DFT results

r2SCAN meta-GGA gives WGeSi (space group Cmmm) a resistivity ρ at 300 K of 15.0 μΩ-cm.
rev-vdW-DF2 predicts that Ti4ZrN4 (space group I4/m) (-1.5% biaxial strain in the (001) plane) has an electronic DOS in a window of about ±0.2 eV centered on the Fermi energy of 0.496 states/eV per atom.
r2SCAN meta-GGA predicts that Cd4SSeTe2 (space group R3m) has a unit-cell edge length a of 4.442 Å, a unit cell dimension c of 43.55 Å, a ρ of 5.461 g/cm^3 and a ⟨d_NN⟩ of 2.677 Å.
r2SCAN meta-GGA predicts that Hf2GeC (space group P4/mmm, no. 123) has a ρ of 11.35 g/cm^3, a ⟨d_NN⟩ of 2.523 Å, an average nearest-neighbor distance around C (CN = 6) of 2.528 Å and an average nearest-neighbor distance around Ge (CN = 6) of 2.528 Å.
HSE06 hybrid DFT gives PtAg5 (space group P4/mmm) a calculated E_g of 0.00 eV.
PET-OMat-S (machine-learned potential) gives Au2SrP (space group I-4m2, no. 119) a Voigt–Reuss–Hill shear modulus of 24.73 GPa, an isotropic Young's modulus in the Voigt–Reuss–Hill (VRH) scheme of 66.19 GPa, a C11 of 136.2 GPa, a C12 of 32.79 GPa, a C13 of 41.48 GPa and a C33 of 111.4 GPa.
r2SCAN+D3(BJ) gives PoGa2Te4 (space group I4/m, no. 87) an ε_s of 18.6.
DSH predicts that VNbO5 (space group Pmn21, no. 31) (+0.8% biaxial strain in the (001) plane) has a calculated E_g of 4.39 eV.
HSE06 hybrid DFT predicts that Pb5ZnS6 (space group P-3m1) has a calculated direct band gap of 0.876 eV and a harmonic average of the effective mass of holes over crystal directions of 0.171 m_0.
DD-PBE0 predicts that WYBaNaO6 (space group F-43m, no. 216) has a calculated E_g of 4.32 eV.
HSE06 hybrid DFT gives Al4NP2Bi (space group P-4m2) (on the lattice of Al4NP2Sb) a min. optical phonon freq. at Γ (imag. as negative) of 46.11 cm^-1.
PBEsol0 gives antiperovskite Mg3NAs (space group Pm-3m, no. 221) (at 10 GPa) a V/N of 13.4 Å³ per atom.
DFT (PBEsol) gives TlInK2I6 (space group R3, no. 146) a conduction-band effective mass of 0.49 m_0.
PET-OMAD-S (machine-learned potential) predicts that NaScAg2Cl6 (space group R3) has a V/N of 23.3 Å³ per atom.
r2SCAN meta-GGA predicts that Cu2GeS3 (space group P31m) (on the lattice of Cu2GeSe3) has a ⟨d_NN⟩ of 2.300 Å and a ⟨d_NN⟩ (S site, 4-fold coordination) of 2.438 Å.
DFT (PBEsol) gives Zr4SiSn (space group I422, no. 97) a bulk elastic modulus of 123 GPa.